DFT results

Calculations on Mg3N2 [R-3c] (at 4 GPa) with DFT-PBEsol yield a lowest ω_opt(Γ) (< 0 if imaginary) of 225.0 cm⁻¹, a lattice thermal conductivity at 300 K, averaged over x, y and z of 17.10 W/(m·K), a κ_lat ⊥ c at 300 K of 16.65 W/(m·K), a lattice thermal conductivity in the c direction at 300 K of 17.99 W/(m·K) and an isotopically pure lattice thermal conductivity κ_pure at 300 K, averaged over x, y and z of 17.86 W/(m·K).
Calculations on BeHgGeSe4 [I-4] with SevenNet-0 (machine-learned potential) yield a lowest ω_opt(Γ) (< 0 if imaginary) of 48.56 cm⁻¹.
With DFT (r2SCAN), we obtain for ordered Cd0.5Mg0.5O [P4/mmm] a ρ of 6.058 g cm⁻³, a mean nearest-neighbor separation of 2.261 angstrom, a lattice parameter a of 3.197 angstrom, a unit-cell parameter c of 4.524 angstrom and a mean bond length between the O site and its 6 nearest neighbours of 2.261 angstrom.
With PET-OMat-S (machine-learned potential), we obtain for RbZnSb [P-6m2] a Hill-averaged shear modulus GH of 15.87 GPa, an E_Hill of 38.58 GPa, a single-crystal elastic constant C11 of 70.21 GPa, a single-crystal elastic constant C12 of 17.51 GPa, a single-crystal elastic constant C13 of 3.81 GPa and a single-crystal elastic constant C33 of 32.27 GPa.
Calculations on CaZnSi [P63/mmc] with DFT-PBEsol (remark: doubtful) yield a phonon-induced electrical resistivity parallel to the basal plane at 300 K of 56.98 uOhm cm, a phonon contribution to the c-axis resistivity at 300 K of 112.0 uOhm cm, a λ of 0.194 and an electronic mean free path ℓ at 300 K of 14.53 nm.
Calculations on Ti2CrMn2Fe [C2/m] with DFT (r2SCAN) (remark: doubtful) yield a net spin moment of 0.57 μB/atom.
Calculations on ordered Ta0.5Nb0.5MoP2 [Amm2] with BEEF-vdW yield a formation energy from the elements of -0.77 eV per atom.
With DFT (r2SCAN), we obtain for LaSbO4 [C2/c] an atomic volume of 14.0 Å3/atom.
Calculations on NiCo5 [P2/m] with PBEsol+DMFT yield a calculated E_gap of 0.00 eV.
Calculations on Ba2GeSe4 [Ama2] with DFT-PBEsol (remark: without LO-TO splitting) yield a highest-frequency Γ mode without LO–TO splitting of 271 cm⁻¹.
With PET-OMat-S (machine-learned potential), we obtain for In4Al2NAs5 [Pm] a highest zone-center phonon frequency of the computed cell of 457.4 cm⁻¹.
Calculations on VTaGe4 [C2/m] (at a pressure of 10 GPa) with DFT-PBEsol yield a lowest ω_opt(Γ) (< 0 if imaginary) of 147.7 cm⁻¹.
With DFT (r2SCAN), we obtain for YHfTaO6 [P42nm] (remark: without LO-TO splitting) a highest-frequency Γ mode without LO–TO splitting of 826 cm⁻¹.
Calculations on V3Mo2 [R-3m] with DFT (r2SCAN) yield an atomic volume of 14.1 Å3/atom.
With DFT (r2SCAN), we obtain for ordered Cd0.25Hg0.75Se [P-43m] a ρ of 7.247 g cm⁻³, a mean nearest-neighbor separation of 2.669 angstrom, a lattice parameter a of 6.180 angstrom, an average bond length from Cd to its 4 closest atoms of 2.661 angstrom and an average bond length from Hg to its 4 closest atoms of 2.681 angstrom.
With DFT (LDA), we obtain for V3W [Fm-3m] a N(E) within ~0.2 eV of EF of 1.320 states/eV per atom and an average Fermi velocity of 4.539 10⁵ m/s.
Calculations on B4N2PAs [R3m] with PET-MAD-S 1.6 (machine-learned potential) yield a formation energy from the elements of -0.20 eV per atom.
With DFT (LDA), we obtain for VW2NbSi8 [P4/mmm] an atomic volume of 13.3 Å3/atom.
Calculations on AlIn3N2PAs [P1] (under uniaxial strain of -1% in the [001] direction) with PET-MAD-S 1.6 (machine-learned potential) yield an atomic volume of 18.9 Å3/atom.
With RPA@r²SCAN, we obtain for NaBC [P63/mmc] a formation energy from the elements of -0.14 eV per atom.
Calculations on ScAg5Si [P4/mmm] (same cell size and shape as ScPt5Si) with rev-vdW-DF2 yield a N(E) within ~0.2 eV of EF of 0.562 states/eV per atom.
With DFT (r2SCAN), we obtain for Ba2SbNbO6 [C2/m] a lowest ω_opt(Γ) (< 0 if imaginary) of -203.0 cm⁻¹, an ε∞ (isotropic average) of 6.167 and a directionally averaged long-wavelength refractive index of 2.483.
Calculations on Ta4Nb2MoW5 [I4mm] with DFT-PBEsol yield a bulk modulus B of 256 GPa.
Calculations on Ta2MoIr [P4/mmm] with hybrid DFT (HSE06) yield a N(E) within ~0.2 eV of EF of 0.481 states/eV per atom, an average Fermi velocity of 5.378 10⁵ m/s, a Hill-averaged shear modulus GH of 91.30 GPa, an E_Hill of 246.3 GPa, a single-crystal elastic constant C11 of 363.4 GPa and a single-crystal elastic constant C12 of 264.5 GPa.
With DFT-PBEsol, we obtain for V2Nb3N5 [P-6m2] (same cell size and shape as Ta2Nb3N5) a mean nearest-neighbor separation of 2.207 angstrom and a mean bond length between the V site and its 6 nearest neighbours of 2.161 angstrom.
Calculations on CsRbCaCl4 [I4mm] with hybrid DFT (HSE06) yield a calculated minimum direct band gap of 6.425 eV.
Calculations on Sc6YN7 [I4/mmm] with PET-OMAD-S (machine-learned potential) yield an atomic volume of 11.6 Å3/atom.
With HISS, we obtain for BaCuGa [P4/nmm] (same cell size and shape as BaPdGa) a N(E) within ~0.2 eV of EF of 0.763 states/eV per atom.
With DFT (r2SCAN), we obtain for ordered Ta0.5Nb0.5As2 [Cm] (under uniaxial strain of -3% in the [001] direction) (remark: without LO-TO splitting) a highest-frequency Γ mode without LO–TO splitting of 298 cm⁻¹.
With PET-OMat-S (machine-learned potential), we obtain for NaGaS2 [P-3m1] (remark: without LO-TO splitting) a highest-frequency Γ mode without LO–TO splitting of 303 cm⁻¹.
Calculations on SAt [P-1] (same cell size and shape as SeAt) with rVV10 yield a lowest ω_opt(Γ) (< 0 if imaginary) of -44.81 cm⁻¹.
With vdW-DF-C09, we obtain for TiNbRuAl5 [P4/mmm] a N(E) within ~0.2 eV of EF of 0.685 states/eV per atom.